Calculations on ScAgZn₄ [P6₃mc] with r²SCAN-L yield a formation energy per atom of -0.19 eV atom⁻¹.
Calculations on VPd₆In [P4/mmm] with MACE-MPA-0 (machine-learned potential) yield a Voigt–Reuss–Hill shear modulus of 66.57 GPa, a Young's modulus (Voigt–Reuss–Hill average) of 174.7 GPa, a c11 of 214.9 GPa, a c12 of 128.3 GPa, a c13 of 122.9 GPa and a c33 of 217.5 GPa.
Calculations on Mg₅Cd [Amm2] (on the lattice of Mg5In) with DFT-HSE06 yield a calculated band gap of 0.00 eV.
Calculations on demicheleite-(Br) (BiSBr) (+3.6% biaxial strain in the (010) plane, other dimensions held) with r²SCAN+D3(BJ) yield a me* of 0.44 m0.
Calculations on AgAuGa₂Se₄ [I4̄] with WC yield a calculated band gap of 0.00 eV.
Calculations on InGa₄P₄Sb [Cm] with DFT-r2SCAN yield an average volume per atom of 22.8 Å3/atom.
Calculations on La₄Ge₂SSe [Cmmm] with PET-OMAD-S (machine-learned potential) yield an average volume per atom of 28.0 Å3/atom.
With DFT-r2SCAN, we obtain for KInS₂ [Pna2₁] (+1% biaxial strain in the (100) plane) an energy relative to the unstrained structure of 1.092 meV atom⁻¹ and a mean in-plane normal stress in the tension-positive convention of 0.659 GPa.
Calculations on ScSb [P6₃/mmc] (started as NiAs type) with MS1 yield a calculated band gap of 0.00 eV.
With DFT (LDA), we obtain for Mg₄ZnS₅ [R3m] (+0.75% uniaxial strain along [11-20]) a hole effective mass (harmonic mean over directions) of 0.666 m0.
With DFT-PBEsol, we obtain for MgZrPt [P6̄2m] a formation energy per atom of -0.73 eV atom⁻¹.
Calculations on CsRbIrCl₄Br₂ [I4̄m2] (+1.2% biaxial strain in the (001) plane) with AM05 yield a total magnetic moment per atom of 0.11 μ_B/atom.
With rigid-ion Morse (force field), we obtain for Sc₂MnTiO₆ [R3] an average volume per atom of 11.5 Å3/atom.
With SevenNet-0 (machine-learned potential), we obtain for RhCo3Ni2Ga6 [I4/mmm] (+3% biaxial strain in the (110) plane) an energy relative to the unstrained structure of 6.204 meV atom⁻¹ and a mean in-plane normal stress in the tension-positive convention of 2.838 GPa.
Calculations on GaNbCN [P-6m2] (on the lattice of ScNbCN) with vdW-DF3-opt2 yield a DOS within ~0.2 eV of EF of 0.568 states/eV per atom.
Calculations on NaCaLuH6 [P-6] (+0.8% biaxial strain in the (11-20) plane) with PBEsol+D3(BJ) (remark: doubtful) yield a hole effective mass (harmonic mean over directions) of 1.281 m0.